DFT results

bilayer of MoSiGeN4 (N-Ge-N-Mo-N-Si-N from the bottom) on MoSiGeN4 (N-Si-N-Mo-N-Ge-N from the bottom) in AbBcBbA BaAcAaB stacking, sites lettered from the bottom, anions in capitals
functional: optB86b-vdW
remark: not checked against measurements
d_int (distance between the layers' facing atomic planes): 2.809 Å
rigid-layer shear mode frequency: 20.8 cm⁻¹
rigid-layer breathing mode frequency: 31.6 cm⁻¹

Cu2Al3 (space group P-3m1), freestanding (0001) thin film (t = 2 nm), 20 atomic layers, both faces Al-terminated and cut 0.95 Å above the next Cu layer, 300 K, current along [11-20]
functional: PBEsol on rescaled r2SCAN geometries
remark: not checked against measurements; run without spin, though it may be magnetic
conductance per unit width in the ballistic limit: 15.8 G₀/nm
specific ballistic conductance Gb/A: 0.614 ×10¹⁵ S/m²
ballistic conductance per area normalized to the bulk value: 1.06
fraction of bulk conductivity at the same constant scattering time: 0.888

Si2N2O, recoiling O atom, sinoite structure, axes c < b < a, bonded to 2 Si, 200-atom cell at 0 K, kicked along [-0.18 0.26 1], 61° from pointing at a bonded neighbour, on a line that passes 1.3 Å from the N atom 2.5 Å ahead
functional: r2SCAN molecular dynamics
remark: this method missed its lab check in oxides
displacement threshold Td for residual damage of any type: 18.0 eV
minimum recoil energy to create a vacancy–interstitial pair of either the recoiling atom or another atom: 18.0 eV

o-hafnium dioxide (space group Pca21), defect pair of an oxygen-site vacancy and an yttrium atom occupying a hafnium lattice site, in its lowest form at each charge
functional: DD-r2SCAN
remark: not checked against measurements
min eig(Pij), elastic dipole tensor, q = +1, EF − E_VBM = 0 (positive for expansion): 4.0 eV
middle eigenvalue of the elastic dipole tensor, charge state +1, EF at the valence band maximum (positive for lattice expansion): 7.4 eV
maximum principal elastic dipole, charge +1, EF − E_VBM = 0 (positive for expansion): 11.0 eV

adsorbate-free W(110), Cl atom (bonded to 3 W of the surface) of the adsorbed product of the step TiCl4 → TiCl3* + Cl*, coverage 0.88 per nm²
functional: PBEsol ΔSCF on r2SCAN+rVV10 geometries
remark: its lab check passed, but had no case like this; the product may have lower forms
Cl 2p3/2 core-level binding energy (CLBE, Fermi-level reference, aligned to one measured peak): 199.65 eV

the gas-phase silylation Ni(acac)2 + SiH2Cl2 → Ni(SiHCl2)(acac) + Hacac, Hacac: acetylacetone (enol), acac: acetylacetonate
functional: ωB97M-V//ωB97X-D3(BJ)
Eckart tunneling coefficient at the highest-lying TS of the triplet channel at 100 °C: 1
Eckart tunneling coefficient at the highest-lying TS of the triplet channel at 200 °C: 1
Eckart tunneling coefficient at the highest-lying TS of the triplet channel at 300 °C: 1
Eckart tunneling coefficient at the highest-lying TS of the triplet channel at 400 °C: 1

MoO2Br2 adsorbed on the CH3-precovered Si-terminated Mo3Si(110) surface (7.4 CH3/nm²), 1.35 nm² cell
functional: rev-vdW-DF2
remark: the surface itself rearranges; the layer rearranges into a higher form than its reference, and a lower one may exist; the layer has a lower arrangement that the search missed
shortest Mo–Si bond length between adsorbate and surface: 2.46 Å
nearest-neighbor distance from adsorbate Mo to surface Mo: 2.66 Å
shortest Br–Mo bond length between adsorbate and surface: 2.85 Å
shortest O–Si bond length between adsorbate and surface: 1.69 Å
shortest O–Mo bond length between adsorbate and surface: 2.15 Å
maximum Mo-Br bond length within the adsorbate: 2.71 Å

bare Ta(110), ordered monolayer of the thiol C6H6S (R-SH → RS* + ½ H2, R = phenyl)
functional: rev-vdW-DF2
remark: not checked against measurements; a small difference, which magnifies errors; at one density or more, a ring has leant over, and binds through its carbons; at one density or more, a packing with broken molecules is lower, so the layer may not last
ΔE per added molecule (3.72 → 4.35 molecules/nm², ΔE < 0 favorable): -0.8 eV

Si3H8* → SiH3SiHSiH3* + H* step on Ni/Si-terminated NiSi(111) carrying 1.3 preadsorbed N,N'-diisopropylacetamidinate (iPr-amd) ligands per nm², 1.54 nm² cell, iPr-amd: N,N'-diisopropylacetamidinate
functional: harmonic transition-state theory on r2SCAN+rVV10//rev-vdW-DF2
remark: the same calculation in rev-vdW-DF2 missed its lab check on clean surfaces' barriers; a lower path, on which other bonds change too, may exist
log10 of the unblocked reaction probability per gas-surface encounter at 300 °C (no blocking by the layer): -4.2

amorphous oxide of In and Zn in the atomic ratio 1:3, Zn atom (bonded to 4 O at 1.92 to 2.02 Å) (the higher in coupling of 2 such), defect-free, quenched sample 6
functional: LAK on r2SCAN geometries
remark: such values missed their lab check; a learned potential made the glass; the sign means little, as η is near 1
C_Q(⁶⁷Zn): 12.4 MHz

a-Sc2O3, one Kr atom
functional: PBE0-D3(BJ) on r2SCAN+rVV10 geometries
remark: not checked against measurements; a learned potential made the glass; in some cells a lower path may be missing, or counted from a lower form of the glass, or one of the path's saddles is unconfirmed, so the barrier may be too low
energy barrier for permeation from the gas phase to the highest saddle point on the most favourable path through the glass, median across 5 simulation cells: 5.78 eV
median migration energy Em of 5 model cells (deepest site to the peak of the lowest-barrier path across the glass): 3.00 eV

pristine Al(111) surface, reaction CCTBA → CO* + C11H10Co2O5* (dissociative adsorption), 1.10 nm² cell
functional: RPBE//r2SCAN+rVV10
remark: not checked against measurements
reaction energy ΔE, separated reactants → product: 1.50 eV
best-site reaction energy, separated reactants to product (best of the sites found): 1.07 eV

ZrCp(NMe2)3 adsorbed on bare θ-TaN(0001), ending in Ta, coverage 1.12 per nm², intact
functional: r2SCAN+rVV10
remark: partly dissociated, with a bond stretched by over 18%; the surface is metastable, as it has a lower form; at best metastable, as a reacted form is lower in r2SCAN+rVV10
net QTAIM charge of the adsorbate: -2.22 e
ΔWF on adsorption: -2.26 eV

hexafluorobutadiene adsorbed on bare β-Si3N4(0001), coverage 0.67 per nm², intact
functional: ωB97M-V//r2SCAN+rVV10
remark: not checked against measurements; the surface is metastable, as it has a lower form; at best metastable, as a reacted form is lower in r2SCAN+rVV10
adsorption energy E_ads (negative = exothermic): -3.21 eV

Al vacancy near the interface of Al0.5Ga0.5N strained in-plane to the GaN(0001) lattice, 6.0 Å into the Al0.5Ga0.5N from interface 2, the N face, (000-1), of GaN against Al0.5Ga0.5N, at a site bonded to 4 N, Fermi level at the VBM of GaN, against fcc Al
functional: HISS
remark: one site in one model; the defect moves or rebonds away from this site; not converged with the cell's size; a hybrid's energy for a metal is a doubtful reference; not checked against measurements
formation energy of the defect with charge q = +4: 7.00 eV
formation energy of the defect with charge q = +3: 7.27 eV

divanadium nitride (V2N) (space group P-31m), C_i diffusion, on the way C takes a site of N and pushes that atom out
functional: PBEsol on rescaled r2SCAN geometries
remark: not checked against measurements; the lowest interstitial has a host atom off its site, which may take a high barrier to reach; in the undisturbed crystal it would dissolve less, bind to vacancies more strongly and perhaps move faster
Em along [001] (no ZPE): 2.79 eV
Em along [001] (incl. r2SCAN ZPE): 2.78 eV

ordinary Si-Si bond in the interfacial region of SiO2 on relaxed Si0.25Ge0.75(001), 0.4 Å into the Si0.25Ge0.75 from interface 1, at a site bonded to 1 Ge + 1 O + 2 Si, Fermi level at the VBM of Si0.25Ge0.75
functional: DFT-r2SCAN
remark: one site in one model; not checked against measurements
relative formation energy at q = 0, referenced to the neutral site as built: 0.00 eV

P-4m2 phase of Si3Ge with bismuth substituted for 3.12% of its germanium atoms (3.8×10²⁰ dopants per cm³), ordered alloy, periodic array of neutral dopants, at the undoped r2SCAN lattice, no spin-orbit coupling
functional: HSE06 on r2SCAN geometries
remark: not checked against measurements
cell volume times rms matrix element of the dopant potential between conduction states separated by 0.57 Å⁻¹ and lying 0.21 eV from the band edge: 56 eV Å³

gas-phase dissociative ionization e⁻ + BMe2(NiPr2) → BMe(NiPr2)⁺ + CH3 + 2 e⁻
functional: B2GP-PLYP-D3(BJ)//ωB97X-D3(BJ)
remark: not checked against measurements
thermochemical threshold Eth(0 K): 9.27 eV

the reaction CH3CH(CH3)OH* → CH3C(CH3)OH* + H* on Mo(110) precovered with 1.7 C6H6 per nm², 1.75 nm² cell
functional: RPBE//rev-vdW-DF2
remark: the reactant is unbound in this method, so this means little
ETS − EIS, with the adsorbed reactant as initial state: 1.12 eV

Si-N bond breaking by 2 HF (aqueous, Si3N4 cluster model Si(NHSiH3)(OH)2-NHSiH3), 3 further explicit waters, etchant at 1 mol/L, its parts already together, an alternative to the lowest path found, associative path
functional: r2SCAN-D4/SMD//B3LYP-D4
remark: this method missed its lab check; ωB97M-V's Si-N barriers are far below those from measured etch rates
free energy of activation ΔG_act (25 °C, max. rise from reactants or any prior minimum): 44.5 kJ/mol

hydroxylated α-Al2O3(0001) (15.3 bridging OH nm⁻²), reaction O-AlH2(NMe3)* + H2O → O-AlH(OH)(NMe3)* + H2 (co-reactant's ligand exchange; following O-H* + AlH3(NMe3) → O-AlH2(NMe3)* + H2; the grafted Al is bonded to one O and one OH of the surface), 1.37 nm² cell
functional: r2SCAN+rVV10
slab HOMO energy vs. vacuum before reaction: -5.55 eV
E_LUMO of the slab vs. vacuum (before the step): -0.54 eV
change in outward dipole moment per cell from the initial surface to the transition state: -0.01 e Å

Ba/W co-substituted Pca2₁ HfO2 (Ba on 3.12% of cation sites, W on 3.12% of cation sites), stress-free, one quasi-random Hf30BaWO64 cell, uniform polarization reversal with the polar and spacer layers swapping roles
functional: DFT-PBEsol
remark: the same calculation in r2SCAN+rVV10 missed its lab check; real films switch at far lower fields
intrinsic Ec from the steepest slope of the path (forward): 12.8 MV/cm
intrinsic coercive field for backward switching, from the steepest slope of the energy path: 11.3 MV/cm

a Si dangling bond (backed by two Si and one O) near the interface of HfSiO4 on Si(001), 0.7 Å into the Si from interface 1, the upper (001) face of Si against HfSiO4, total charge 0, reaction: Si-H → bare Si + H in a nearby bond
functional: HISS
remark: one path at one site in one model; the same calculation in HSE06 missed its lab check
energy barrier from the initial state to the transition state: 3.15 eV
ETS − EFS: 0.93 eV
energy of reaction (final minus initial state): 2.22 eV